Simulation summary

gaseous RuI2, name: ruthenium diiodide; r2SCAN-D4//ωB97X-D3(BJ) (remark: not checked against measurements; a ground state's spin is unsure); AIE 8.50 eV
gaseous NI3, name: nitrogen triiodide; CCSD(T)//ωB97X-D3(BJ) (remark: not checked against measurements); AIE 8.29 eV; electron affinity at the fixed neutral geometry 2.02 eV; adiabatic electron affinity E<sub>ea</sub> 2.61 eV; vertical electron detachment energy of the anion 2.53 eV